{"compound": "In on As's site near the interface of HfO2 on In-terminated InAs(001)", "system": "8.2 Å into the InAs from interface 1, the upper cation-terminated (001) face of InAs against HfO2, at a site bonded to 4 In", "method": "HSE", "remark": "one site in one model; one charge is only metastable; includes a wider rearrangement of the stack; not converged with the cell's size; this method missed its lab check; includes rebonding", "Franck–Condon (vertical) charge transition level, +3 → +2, above the InAs valence band edge [eV]": 0.25, "relaxation energy after the vertical transition from charge +3 to +2 [eV]": 0.52, "Franck–Condon (vertical) charge transition level, +2 → +3, above the InAs valence band edge [eV]": -0.57, "relaxation energy after the vertical transition from charge +2 to +3 [eV]": 0.31, "ΔQ = (Σ m_i ΔR_i²)^½ between charge states +3 and +2 [amu^½ Å]": 13.4}